BaNi2PAs (P4mm), -1.6% [110] uniaxial strain; GGA-PBE; net moment: 0.1 μB/atom
vanadium disulfide, sheet; GGA-PBEsol (remark: doubtful); net moment: 0.0 μB/atom
Ba4MnO5 (I4/m); r²SCAN; net moment: 0.0 μB/atom
GeVCSn (P3m1); GGA-PBEsol; net moment: 0.4 μB/atom
CaVPbO5 (C2/m); PBE+U; net moment: 0.0 μB/atom
Gd4Co4Ge7 (I4/mmm); PBE+U; net moment: 1.9 μB/atom
FeCoB2 (Pmc21), -3.6% biaxial strain in the (001) plane; GGA-PBEsol; net moment: 0.3 μB/atom
CoSb2Te4, sheet; GGA-PBE; net moment: 0.2 μB/atom
Li4TiNi3O8 (C2/m); r²SCAN; net moment: 0.2 μB/atom
MnSb2Se4 (C2/m), spin-polarized, FM; HSE03; net moment: 0.7 μB/atom
Y6Co2Sn (Immm); GGA-PBE; net moment: 0.0 μB/atom
MnFeAuAl (F-43m), lattice fixed to that of MnFeNiAl; GGA-PBEsol; net moment: 1.2 μB/atom
ScVSn2 (Pmn21), spins antiparallel between neighbouring (001) planes; GGA-PBEsol; net moment: 0.0 μB/atom
MgCr2O4 (I41/amd); HSE; net moment: 0.0 μB/atom
NiN6H12O4 (C2/m); LDA; net moment: 0.1 μB/atom
TmYAg2 (Fm-3m), (111) in-plane biaxial strain of +0.75%; GGA-PBE; net moment: 0.3 μB/atom